Calculated properties

substrate-free 1L 2H-WS2 with one Ru adatom
functional: HSE06 hybrid DFT
q at EF = E_VBM + Eg/2: 0.00 e
stable charge state, max.: 1 e
minimum stable charge state: -1 e